Computed values

We ran rev-vdW-DF2 on Sb3B5N8 [Pmm2] and found that its mass per unit volume is 4.175 g/cm^3, its ⟨d$_{NN}$⟩ is 1.570 Å, its cell parameter a is 5.492 Å, its unit cell dimension b is 5.835 Å, its cell parameter along the c axis is 6.596 Å and its mean distance d$_{avg}$ of the 3 nearest atoms from the Sb site is 2.279 Å.
When WS3 [P4/nmm] is calculated with PBE, the mass per unit volume is 3.518 g/cm^3, the ⟨d$_{NN}$⟩ is 2.227 Å, the cell parameter a is 6.368 Å and the average distance from the S site to its first coordination shell is 2.287 Å.
We ran PBEsol on MnPtNi6 [Fm-3m] (-0.75% uniaxial strain along [001]) and found that its mass per unit volume is 11.08 g/cm^3, its ⟨d$_{NN}$⟩ is 2.513 Å, its shortest Ni–X distance (X in the first shell) is 2.513 Å, its maximum first-shell Ni–neighbour separation r$_{max}$ is 2.526 Å and its average Poisson strain is 0.284 %.
We ran PBE on the Mo-Al-Cu compound Mo$_2$Al$_2$Cu [No. 107] and found that its mass per unit volume is 7.001 g/cm^3, its ⟨d$_{NN}$⟩ is 2.674 Å, its cell parameter a is 2.713 Å, its cell parameter along the c axis is 19.94 Å and its mean distance d$_{avg}$ of the 12 nearest atoms from the Al site is 2.751 Å.
We ran r2SCAN on GeSc$_2$Te$_4$ [No. 119] and found that its mass per unit volume is 5.472 g/cm^3, its ⟨d$_{NN}$⟩ is 2.906 Å, its cell parameter a is 5.907 Å, its cell parameter along the c axis is 11.71 Å and its mean distance d$_{avg}$ of the 6 nearest atoms from the Sc site is 2.935 Å.
When PtGa2 (Fm-3m) is measured, a = 5.92 Å (fluorite, 298 K). When fluorite-type PtGa2 [Fm-3m] is calculated with PBE, the mass per unit volume is 10.21 g/cm^3, the ⟨d$_{NN}$⟩ is 2.604 Å, the cell parameter a is 6.015 Å and the mean distance d$_{avg}$ of the 8 nearest atoms from the Pt site is 2.604 Å.
We ran PBE on Sc2FeBiO6 [R3] and found that its mass per unit volume is 5.946 g/cm^3, its ⟨d$_{NN}$⟩ is 2.074 Å, its cell parameter a is 5.472 Å, its cell parameter along the c axis is 14.56 Å and its mean distance d$_{avg}$ of the 6 nearest atoms from the Fe site is 2.097 Å.
We ran PBE on the chromium copper arsenide CrCuAs [No. 189] (remark: not the ground state) and found that its mass per unit volume is 6.927 g/cm^3, its ⟨d$_{NN}$⟩ is 2.523 Å, its cell parameter a is 6.395 Å, its cell parameter along the c axis is 3.867 Å and its mean distance d$_{avg}$ of the 4 nearest atoms from the Cu site is 2.476 Å.
In the lab, LaScO3 (perovskite, Pnma) shows a density of 5.786 g/cm³ (from unit-cell volume). We ran PBE on cubic perovskite LaScO$_3$ [No. 221] and found that its mass per unit volume is 5.709 g/cm^3, its ⟨d$_{NN}$⟩ is 2.204 Å, its cell parameter a is 4.070 Å and its mean distance d$_{avg}$ of the 6 nearest atoms from the Sc site is 2.035 Å.
When the aluminum indium nitride AlInN$_2$ [No. 10] (ordering with P2/m symmetry, 67% of pairs unlike) is calculated with PBEsol, the mass per unit volume is 6.581 g/cm^3, the ⟨d$_{NN}$⟩ is 2.142 Å, the cell parameter a is 5.409 Å, the unit cell dimension b is 3.110 Å, the cell parameter along the c axis is 7.641 Å and the angle β between the conventional lattice vectors a and c is 90.21 °.
When HfZrSi$_2$O$_8$ [No. 119] is calculated with PBEsol, the mass per unit volume is 5.795 g/cm^3, the ⟨d$_{NN}$⟩ is 1.713 Å, the cell parameter a is 6.600 Å, the cell parameter along the c axis is 5.972 Å and the mean distance d$_{avg}$ of the 8 nearest atoms from the Zr site is 2.195 Å.
We ran r2SCAN on GeSn$_7$ [No. 215] (under uniaxial strain of +0.8% in the [110] direction) and found that its mass per unit volume is 5.547 g/cm^3, its ⟨d$_{NN}$⟩ is 2.753 Å, its shortest Ge–X distance (X in the first shell) is 2.704 Å, its maximum first-shell Ge–neighbour separation r$_{max}$ is 2.711 Å and its average Poisson strain is -0.202 %.
When InAlSeTe$_2$ [No. 160] is calculated with rVV10, the mass per unit volume is 5.519 g/cm^3, the ⟨d$_{NN}$⟩ is 2.838 Å, the cell parameter a is 4.086 Å, the cell parameter along the c axis is 29.72 Å and the mean distance d$_{avg}$ of the 6 nearest atoms from the Al site is 2.818 Å.
Experimentally, ScF3 (R-3c) has a density of 2.62 g/cm³. When ScF3 [R-3c] is calculated with PBEsol, the mass per unit volume is 2.600 g/cm^3, the ⟨d$_{NN}$⟩ is 2.014 Å, the cell parameter a is 5.685 Å, the cell parameter along the c axis is 13.96 Å and the mean distance d$_{avg}$ of the 6 nearest atoms from the Sc site is 2.014 Å.
We ran r2SCAN on the Cu-Pt-Ni-Al compound CuPtNiAl$_3$ [No. 38] and found that its mass per unit volume is 8.454 g/cm^3, its ⟨d$_{NN}$⟩ is 2.525 Å, its cell parameter a is 3.064 Å, its unit cell dimension b is 4.133 Å, its cell parameter along the c axis is 12.35 Å and its mean distance d$_{avg}$ of the 8 nearest atoms from the Cu site is 2.577 Å.
We ran PBE on Hf2S3Te [Ima2] and found that its mass per unit volume is 6.343 g/cm^3, its ⟨d$_{NN}$⟩ is 2.611 Å, its cell parameter a is 7.698 Å, its unit cell dimension b is 10.63 Å, its cell parameter along the c axis is 7.435 Å and its mean distance d$_{avg}$ of the 6 nearest atoms from the Hf site is 2.648 Å.